{"formula": "Sn₂ZrTiO₆", "sg": "Pmm2, no. 25", "case": "-3% uniaxial strain along [010]", "xc": "r²SCAN", "longest O bond length in the first coordination shell [angstrom]": 2.088, "average strain perpendicular to the loading direction [%]": 1.545}
{"formula": "MnLi₂Sn", "sg": "Fm3̄m, no. 225", "xc": "PET-OMat-S (machine-learned potential)", "E_form [eV atom⁻¹]": -0.1}
{"formula": "Pt₂S₂SeTe", "sg": "Cm, no. 8", "xc": "LDA", "unit cell dimension a [angstrom]": 11.45, "b-axis lattice constant [angstrom]": 3.723, "unit-cell parameter c [angstrom]": 6.451, "D_calc [g/cm^3]": 9.577, "average distance from each atom to its closest neighbor [angstrom]": 2.450, "lattice angle β of the conventional cell [°]": 123.6}
{"formula": "Ti₂CO", "sg": "R3̄m, no. 166", "case": "-2% biaxial strain in the (11-20) plane", "xc": "GGA-PBEsol", "ε⊥ (normal to the (112̄0) plane) [%]": 1.322}
{"formula": "CaTaBiO₆", "sg": "F4̄3m, no. 216", "xc": "MACE-MPA-0+D3(BJ) (machine-learned potential)", "remark": "without LO-TO splitting", "top zone-centre optical mode [cm-1]": 873}
{"formula": "InVC2", "sg": "R3m", "case": "+4.5% biaxial strain in the (11-20) plane", "xc": "PET-OMAD-S (machine-learned potential)", "mean atomic volume [A^3/atom]": 14}
{"formula": "InGaAlAs₃", "sg": "Cm, no. 8", "xc": "GGA-PBE", "hole effective mass (harmonic mean over directions) [m_0]": 0.108}
{"formula": "Cr3NaN", "sg": "P-4m2", "xc": "GGA-PBEsol", "E_form [eV atom⁻¹]": 0.3}